First-principles data

Formula  Symmetry  Theory  Remark  Result  observed
zircon-type YAsO4  I41/amd  G0W0 with the Bethe-Salpeter equation (from r2SCAN)  -  calculated optical gap by G0W0 and the Bethe-Salpeter equation 6.43 eV; energy of the lowest direct exciton by G0W0 and the Bethe-Salpeter equation 6.43 eV; calculated binding energy of the exciton that the optical gap counts 0.76 eV  -
HgCdBr$_{4}$  R$\bar{3}$m, no. 166  G0W0 with the Bethe-Salpeter equation (from r2SCAN)  -  calculated optical gap by G0W0 and the Bethe-Salpeter equation 3.07 eV; energy of the lowest direct exciton by G0W0 and the Bethe-Salpeter equation 3.08 eV; calculated binding energy of the exciton that the optical gap counts 0.47 eV  -
BaPdP2O7  Pnma  G0W0 with the Bethe-Salpeter equation (from r2SCAN)  -  calculated optical gap by G0W0 and the Bethe-Salpeter equation 1.82 eV; energy of the lowest direct exciton by G0W0 and the Bethe-Salpeter equation 1.84 eV; calculated binding energy of the exciton that the optical gap counts 2.26 eV  -
AgNbO$_{3}$  R3c, no. 161  G0W0 with the Bethe-Salpeter equation (from r2SCAN)  -  calculated optical gap by G0W0 and the Bethe-Salpeter equation 3.27 eV; energy of the lowest direct exciton by G0W0 and the Bethe-Salpeter equation 3.32 eV; calculated binding energy of the exciton that the optical gap counts 0.37 eV  AgNbO3 (phase not stated): band gap 2.8 eV (approximate)
Na$_{2}$B$_{14}$P$_{2}$O$_{5}$N$_{14}$H$_{2}$  P$\bar{1}$, no. 2  G0W0 with the Bethe-Salpeter equation (from r2SCAN)  -  calculated optical gap by G0W0 and the Bethe-Salpeter equation 5.85 eV; energy of the lowest direct exciton by G0W0 and the Bethe-Salpeter equation 5.94 eV; calculated binding energy of the exciton that the optical gap counts 0.87 eV  -
KBaHfNbO$_{6}$  F$\bar{4}$3m, no. 216  G0W0 with the Bethe-Salpeter equation (from r2SCAN)  -  calculated optical gap by G0W0 and the Bethe-Salpeter equation 3.71 eV; energy of the lowest direct exciton by G0W0 and the Bethe-Salpeter equation 3.71 eV; calculated binding energy of the exciton that the optical gap counts 0.51 eV  -
NaAu$_{3}$Ga$_{4}$S$_{8}$  Pbam, no. 55  G0W0 with the Wannier-Mott model (from r2SCAN)  with the binding by the Wannier-Mott model  calculated optical gap by G0W0 and the Bethe-Salpeter equation 3.03 eV  -
Pb$_{4}$Hf$_{3}$TiO$_{12}$  Pm, no. 6  G0W0 with the Bethe-Salpeter equation (from r2SCAN)  only a floor, since the binding energy is only a ceiling  calculated optical gap by G0W0 and the Bethe-Salpeter equation 3.88 eV  -